Simulation summary

Crystal	Space group	Case	Theory	Remark	Energy barrier for dissociating gaseous CH4 on the surface (r²SCAN) [eV]	r²SCAN barrier height ΔE‡ for dissociating adsorbed CH4 [eV]	r²SCAN transition state energy for dissociative chemisorption of CH4 [eV]
Mg2ZnN2	P63/mmc	(10-10) surface	r²SCAN	on (10−10), C next to Mg, H to Mg and N	0.64	0.79	0.64
strontium oxide (SrO)	P-3m1, trigonal	(01-14) face	r²SCAN	on (01−14), C next to Sr, H to O and Sr	0.35	0.53	0.35